Formula	Space group	Case	experiment	Theory	Remark	Result
CaGaAlS4	P4/nbm	-	-	PET-MAD-S 1.6 (machine-learned potential)	-	softest optical mode frequency at q = 0 (negative if unstable) 75.43 1/cm; average lattice thermal conductivity at 300 K 2.566 W/(m K); lattice thermal conductivity κ<sub>⊥</sub> (normal to c) at 300 K 1.614 W/(m K); c-axis lattice thermal conductivity at 300 K 4.470 W/(m K); lattice thermal conductivity (κ<sub>xx</sub> + κ<sub>yy</sub> + κ<sub>zz</sub>)/3 at 300 K with one isotope per element 2.584 W/(m K)
Ta<sub>2</sub>InC	R3m	at the lattice parameters of Hf<sub>2</sub>InC	-	GGA-PBEsol	-	softest optical mode frequency at q = 0 (negative if unstable) 57.66 1/cm
PdNiO<sub>2</sub>	R-3m	-	-	r²SCAN	-	softest optical mode frequency at q = 0 (negative if unstable) 145.6 1/cm
Cu<sub>2</sub>GaBTe<sub>4</sub>	I-4	uniaxially strained by -1% along [100]	-	r²SCAN	-	softest optical mode frequency at q = 0 (negative if unstable) 63.02 1/cm
Ta<sub>3</sub>AlC<sub>2</sub>	P6<sub>3</sub>/mmc	-	-	GGA-PBEsol	-	softest optical mode frequency at q = 0 (negative if unstable) 49.79 1/cm
Ba<sub>3</sub>HfTiSnO<sub>9</sub>	P3m1	-	-	GGA-PBEsol	-	softest optical mode frequency at q = 0 (negative if unstable) 89.38 1/cm; average electronic part of the relative permittivity 5.149; isotropically averaged refractive index n(λ → ∞) 2.269; signed birefringence (n<sub>ε</sub> − n<sub>ω</sub>) -0.012
Ag<sub>2</sub>CuSbS<sub>4</sub>	I-42m	-	-	r²SCAN	-	softest optical mode frequency at q = 0 (negative if unstable) 42.08 1/cm; average lattice thermal conductivity at 300 K 0.953 W/(m K); lattice thermal conductivity κ<sub>⊥</sub> (normal to c) at 300 K 1.085 W/(m K); c-axis lattice thermal conductivity at 300 K 0.688 W/(m K); lattice thermal conductivity (κ<sub>xx</sub> + κ<sub>yy</sub> + κ<sub>zz</sub>)/3 at 300 K with one isotope per element 0.955 W/(m K)
RbNa<sub>2</sub>As	R-3m	-	-	SevenNet-0 (machine-learned potential)	doubtful: it relaxed to a cell whose proportions differ from the given one's by over 8%	softest optical mode frequency at q = 0 (negative if unstable) 50.42 1/cm
Hf<sub>3</sub>TiIn	Imm2	uniaxially strained by +2% along [100]	-	GGA-PBEsol	-	softest optical mode frequency at q = 0 (negative if unstable) 52.69 1/cm
NbNS	Immm	-	-	HSE	-	softest optical mode frequency at q = 0 (negative if unstable) 139.5 1/cm
two-layer pseudowollastonite (CaSiO<sub>3</sub>)	-	-	refractive index = 1.611 (pseudowollastonite, at 589 nm)	GGA-PBEsol	-	softest optical mode frequency at q = 0 (negative if unstable) 64.70 1/cm; average electronic part of the relative permittivity 2.910; isotropically averaged refractive index n(λ → ∞) 1.706
ordered ZrIn<sub>0.5</sub>Al<sub>0.5</sub>	P4/mmm	(100) in-plane biaxial strain of -1%	-	HSE	-	softest optical mode frequency at q = 0 (negative if unstable) 104.5 1/cm
TiMo<sub>2</sub>Pt	F-43m	-	-	MACE-MPA-0 (machine-learned potential)	-	softest optical mode frequency at q = 0 (negative if unstable) 133.7 1/cm
MgPd<sub>5</sub>As	P4/mmm	-	-	HSE	-	softest optical mode frequency at q = 0 (negative if unstable) 87.36 1/cm
TlPbI3	I4/mcm	-	-	GGA-PBEsol	-	softest optical mode frequency at q = 0 (negative if unstable) -34.59 1/cm; average electronic part of the relative permittivity 6.773; isotropically averaged refractive index n(λ → ∞) 2.603
ordered Mg<sub>0.5</sub>Hg<sub>1.5</sub>La	P4/mmm	-	-	PET-OMAD-S (machine-learned potential)	-	softest optical mode frequency at q = 0 (negative if unstable) 40.10 1/cm